Simulation summary

Cs2SnI6 [Fm-3m], (111) surface, 6.7 Å film
functional: PBEsol
avg. NN distance rNN: 3.093 Å
z_max − z_min of the slab's atomic positions: 3.318 Å
minimum atomic pair distance r_min: 2.871 Å

Ge2IN [No. 31], two-dimensional (2D) nanosheet, 2 monolayers
functional: rev-vdW-DF2
cleaving energy: 0.3 J m-2